First-principles data

Sc4SnSbN2 (P-6m2) by r²SCAN → calculated band gap including spin-orbit coupling 0.00 eV
orthorhombic AcUPO2 (Cmcm) by r²SCAN → electron density-of-states effective mass 2.1 m₀, Nc at 300 K 7.7e+19 cm⁻³, energy distance to the next-lowest conduction band with the same spin orientation 0.00 eV, hole effective mass 0.34 m₀, valence band DOS mass 1.2 m₀, effective density of states at the valence band edge at 300 K 3.5e+19 cm⁻³
tetragonal ScZrCo2 (P4/mmm) by r²SCAN → number of 3d electrons per scandium atom in filled states 2.0, Sc 3d-band center vs. EF (occupied states) -1.93 eV, number of 4d electrons per zirconium atom in filled states 3.2, Zr 4d-band center vs. EF (occupied states) -2.30 eV, number of 3d electrons per cobalt atom in filled states 7.8, Co 3d-band center vs. EF (occupied states) -2.06 eV
orthorhombic Mg5ZrRh6 (Cmmm) by r²SCAN → perceptual lightness L* 79, a* -1, CIELAB b* 3, C* (CIELAB color) 3
monoclinic Na3BiPu2Se6 (C2/m) by r2SCAN+rVV10 → number of 4p electrons per selenium atom in filled states 4.7, centre of gravity of the occupied Se 4p states with respect to the top of the valence band -2.44 eV
LiB (P63/mmc) by r²SCAN → hyperbolic bandwidth 3.63 eV, average interband ε₂ between 800 and 2500 nm 21
orthorhombic Rb5OBrCl2 (Immm) by r2SCAN+rVV10 → atomic volume 34.4 Å^3/atom
tetragonal Mn2CuGa4 (I4/mmm) by r²SCAN → shear modulus of elasticity 28.5 GPa, modulus of elasticity 77.5 GPa, Poisson ratio (ν) 0.36, volumetric mass density 7.15 g/cm³, hydrostatic bulk modulus 92.7 GPa, AU 20
NaCu2HfCl8 (P-1) by HSE06 → calculated bandgap 1.02 eV
monoclinic Na2BeGeO4 (P21/c) by r2SCAN with spin–orbit coupling → spin splitting of the valence band 0.00 meV, valence-band linear Rashba/Dresselhaus spin-splitting coefficient 0.00 eV Å, spin-splitting energy ΔE (CB) 0.00 meV, coefficient α of the linear-in-k spin splitting in the conduction band 0.00 eV Å
triclinic LiCu2PdCl6 (P1) by r2SCAN shifted to the HSE06 gap → calculated energy difference ΔE (absorption onset minus band gap) 0.00 eV, photon energy hν at the 10 per micron onset of direct absorption 0.78 eV, ideal solar conversion efficiency of a 0.5 micron thick PV cell without phonon-assisted absorption 25.0 %
monoclinic FeTiF6 (C2) by r2SCAN+U shifted to the HSE06 gap → real part of the refractive index at 589 nm with the electric field 12° off the a axis 1.80, refractive index at 589 nm nearly normal to the ac plane 1.82, 589 nm refractive index for polarization 12° off the c-axis 1.89
monoclinic C5H5NO3SZn (P21/c) by r2SCAN+rVV10 → hole mass along the a-axis 2.6 m₀, effective mass of holes in the b direction 3.6 m₀
C8H6ClI (P1) by r2SCAN+rVV10 → calculated smallest direct gap 2.90 eV, calculated band gap including spin-orbit coupling 2.87 eV
Y4InAlO (Cmcm) by r²SCAN → N_4d(EF) of Y in states/(eV·Y atom) 0.29, N_5s(EF) of In in states/(eV·In atom) 0.011, N_5p(EF) of In in states/(eV·In atom) 0.17, N_3p(EF) of Al in states/(eV·Al atom) 0.18, N_2p(EF) of O in states/(eV·O atom) 0.015
La3IrPt2Ga3 (P-62m) by r²SCAN → average QTAIM atomic volume of La 20.9 Å^3, average QTAIM atomic volume of Ir 24.7 Å^3, average QTAIM atomic volume of Pt 26.9 Å^3, average QTAIM atomic volume of Ga 17.5 Å^3
tetragonal YPtCuSi2 (I-4m2) by r²SCAN → perceptual lightness L* 72, a* 2, CIELAB b* 2, C* (CIELAB color) 3
orthorhombic KLiBaF4 (Cmcm) by r²SCAN → hull distance 16 meV atom⁻¹, cohesive energy per atom 4.67 eV/atom, volumetric mass density 4.13 g/cm³
triclinic AlTiW2O8 (P-1) by HSE06 → largest magnitude of the magnetisation integrated over one W-centred atomic sphere 0.77 Bohr magnetons
trigonal CsPuCl6 (P-31c) by r2SCAN+rVV10 → electron density-of-states effective mass 27 m₀, Nc at 300 K 3.6e+21 cm⁻³, energy distance to the next-lowest conduction band with the same spin orientation 0.00 eV, hole effective mass 13 m₀, valence band DOS mass 14 m₀, effective density of states at the valence band edge at 300 K 1.3e+21 cm⁻³
CsSn2VF8 (P-1) by r2SCAN+U → atomic volume 18.0 Å^3/atom
tetragonal Ba2MgAu4Sb3 (P-4m2) by r2SCAN+rVV10 → average interband ε₂ between 800 and 2500 nm 22
cubic Eu3CdO (Pm-3m) by r2SCAN+rVV10 → net magnetic moment μ 4.50 Bohr magnetons per atom
tetragonal Sr2CaSn2 (P4/mbm) by r²SCAN → logarithmic volume derivative of the magnetic moment -0.17, hydrostatic bulk modulus 33.3 GPa